InGa3PSb2As (Pmm2) / r2SCAN / cell volume per atom 26.4 A^3/atom
ordered Cd0.5Zn1.5GeO4 (R-3m, no. 166) / PET-OMAD-S (machine-learned potential) / cell volume per atom 10.9 A^3/atom
Pd3In (Pm-3m) / rev-vdW-DF2 / cell volume per atom 16.1 A^3/atom
ScHfMo4 (F-43m, no. 216) / HISS / cell volume per atom 17.8 A^3/atom
Sc3MnPb2 (P-3m1, no. 164) / HSE06 / cell volume per atom 22.7 A^3/atom
HfLuB4 (Pmmm) / PBEsol / cell volume per atom 10.3 A^3/atom
VHf2NbC4 (Pmmm, no. 47) / PBEsol / cell volume per atom 11.1 A^3/atom
Mn3FeRu2Ni3Ga3 (Imm2, no. 44) / HSE06 / cell volume per atom 13.0 A^3/atom